Rb2OsCl5F (space group I4mm) by r2SCAN+rVV10 -> Vzz(Rb) -1.49 ×10²¹ V/m², rubidium electric field gradient (EFG) asymmetry parameter 0.79, unsigned quadrupole coupling constant (QCC) of Rb 4.83 MHz, highest NQR transition frequency for Rb 2.65 MHz, Vzz(F) 12.4 ×10²¹ V/m², fluorine electric field gradient (EFG) asymmetry parameter 0.00
C17H16ClNO2 (space group P-1) by r2SCAN+rVV10 -> computed energy band gap 2.79 eV
HfIrPdGa (space group F-43m), 193Ir nuclear gamma resonance (NGR) spectrum by r2SCAN meta-GGA -> isomer shift (IS) at the Ir site relative to Ir metal 0.95 mm/s, quadrupole splitting (QS) at the Ir site 0.00 mm/s
CaY2Se3 (space group P-3m1) by r2SCAN meta-GGA -> mean atomic volume 24.6 A^3/atom
KHC3O2 (space group P21/c) by r2SCAN with spin–orbit coupling -> spin splitting ΔEVB 0.00 meV, linear-in-k valence-band spin-splitting parameter 0.00 eV Å, spin-orbit-induced spin splitting in the conduction band 0.00 meV, conduction-band spin-splitting constant α 0.00 eV Å
D022 titanium trialuminide (space group I4/mmm) by r2SCAN meta-GGA -> interband ε2 averaged over 800–2500 nm 17
Fe2RuGa (space group F-43m) by r2SCAN meta-GGA -> bulk modulus B 197 GPa
RbMnVCl6 (space group C2) by r2SCAN+U+rVV10 -> electron DOS effective mass 5.5 m0, conduction band effective density of states Nc at 300 K 3.2e+20 per cm³, energy separation to the next conduction band of the same spin 1.48 eV, separation between the spin-up and spin-down conduction band minima 1.24 eV, hole eff. mass 11 m0, density-of-states mass md* for holes 9.8 m0
La2RhPtP2 (space group P-6m2) by r2SCAN meta-GGA -> DOS at the Fermi level (SOC included) 0.27 per eV per atom, SOC-corrected cohesive energy 5.61 eV atom⁻¹
ErFe2B2 (space group I4/mmm) by r2SCAN meta-GGA -> Er 5d orbital occupancy per atom 2.2, normalized first moment of the occupied Er 5d projected density of states about EF -3.54 eV, Fe 3d orbital occupancy per atom 6.7, normalized first moment of the occupied Fe 3d projected density of states about EF -2.61 eV, B 2p orbital occupancy per atom 2.6, normalized first moment of the occupied B 2p projected density of states about EF -3.20 eV
Rb2NbNiS4 (space group Fddd) by r2SCAN+rVV10 shifted to the HSE06 gap -> computed offset of the absorption onset above the band gap 0.01 eV, direct absorption onset at α = 10 μm⁻¹ 2.73 eV, absorption coefficient at 589 nm from direct transitions 0.00 per μm, theoretical maximum power conversion efficiency of a 0.5 μm thick solar cell from direct absorption 5.0 %
Zn3Mn6O16 (space group P21) by r2SCAN+U shifted to the HSE06 gap -> computed offset of the absorption onset above the band gap 0.03 eV, direct absorption onset at α = 10 μm⁻¹ 1.54 eV, absorption coefficient at 589 nm from direct transitions 30 per μm, theoretical maximum power conversion efficiency of a 0.5 μm thick solar cell from direct absorption 31.4 %